Simulation summary

When a thin (100)-oriented layer of TaWMo (ca. 8 Å thick, in the ordered crystal's own setting, outermost Mo sites occupied by Re) is calculated with DFT (PBEsol), the mean nearest-neighbor separation is 2.600 Å, the thickness excluding van der Waals radii is 6.359 Å and the substituent–host nearest-neighbor distance in the film is 2.523 Å.
We ran DFT-LDA on a neutral C vacancy (site 2 of 5) in Ge2Si3C5 (R3m) (40-atom cell, from the pure elements) (remark: doubtful: it includes the strain energy of another functional's geometry) and found that its E_form is 2.70 eV.
When a (110) slab of FeNiZnSn (#99) (6.4-Å-thick slab) is calculated with DFT (PBE), the mean nearest-neighbor separation is 2.544 Å, the film thickness (nucleus to nucleus) is 5.000 Å and the shortest interatomic distance is 2.437 Å.
When a neutral Br vacancy in B1 lithium bromide (supercell size: 54 atoms) is calculated with DFT (PBE), the average outward relaxation of the first-neighbor shell around the defect is -0.044 Å and the largest atomic shift in the host crystal is 0.044 Å.
We ran PET-OMat-S (machine-learned potential) on Co2Ni3 (Immm) (remark: without LO-TO splitting) and found that its top zone-centre optical mode is 264 cm^-1.
When a (001) slab of NaCl-type thallium(I) bromide (10.2-Å-thick slab) is calculated with DFT (PBE), the mean nearest-neighbor separation is 3.306 Å, the film thickness (nucleus to nucleus) is 6.634 Å and the shortest interatomic distance is 3.295 Å.
We ran RPBE on ordered SrZr0.5Ti0.5O3 (#225) (remark: doubtful: the cell and its end members may not have kept one structure) and found that its enthalpy of mixing ΔH_mix from the Pm-3m end members SrTiO3 and SrZrO3 is 2.648 meV per atom.
We ran DFT (PBE) on a (001) slab of rutile vanadium dioxide (#136) (7.0-Å-thick slab) and found that its electron work function is 4.66 eV. In experiments on VO2 (P21/c), the work function is 4.81 eV.
We ran PET-OMat-S (machine-learned potential) on KFeCl3 (#62) and found that its formation enthalpy is -1.38 eV per atom.
When Ga substituting for Ge in PtGeO3 (Cc) (16.7% Ga) is calculated with DFT (PBEsol), the lattice parameter a is 4.215 Å, the unit-cell edge length b is 11.84 Å, the c-axis lattice parameter is 5.128 Å, the average nearest-neighbor distance at the 5-coordinate dopant site is 2.007 Å and the lattice volume change on a per-atom basis is -0.371 %.
We ran r2SCAN meta-GGA on a (11-20) slab of Cu5Zn2 (#166) (5.3-Å-thick slab) and found that its density of states N(E) averaged over approximately EF ± 0.2 eV is 0.297 states/eV per atom.
We ran PET-OMAD-S (machine-learned potential) on Al3Ga2AsSb4 (Cm) and found that its mean atomic volume is 27.6 Å³/atom.
We ran r²SCAN+D3(BJ) on a sheet of Hf4S5Se3 (Cm) (2 layers) and found that its mean nearest-neighbor separation is 2.560 Å, its thickness excluding van der Waals radii is 9.350 Å and its average layer spacing d_avg is 6.073 Å.
We ran DFT (PBEsol) on Pb incorporated on the Sc sublattice in AuScO2 (#166) (1 of 7 replaced) and found that its lattice parameter a is 3.281 Å, its c-axis lattice parameter is 18.25 Å, its average nearest-neighbor distance at the 6-coordinate dopant site is 2.438 Å and its lattice volume change on a per-atom basis is 4.302 %.
When Bi incorporated on the Mg sublattice (6-fold site) in Mg2Sn3O8 (#186) (1 of 4 replaced) is calculated with r2SCAN meta-GGA, the lattice parameter a is 6.339 Å, the c-axis lattice parameter is 9.892 Å, the average nearest-neighbor distance at the 6-coordinate dopant site is 2.365 Å and the lattice volume change on a per-atom basis is 9.191 %.
We ran DFT-LDA on B2 CoFe (Pm-3m) and found that its maximum site-projected spin moment is 2.540 μ_B. As measured, it has an ordered moment of 2.9 μB (for Fe, ordered alloy, neutron diffraction and magnetometer).